formula, symmetry, theory, remark, energy of mixing from MoVPt2Se8 and MoVW2Se8 in the P2 structure [meV/atom]
MoVPtWSe₈, P2, rev-vdW-DF2, doubtful: the cell and its end members may not have kept one structure, 22.96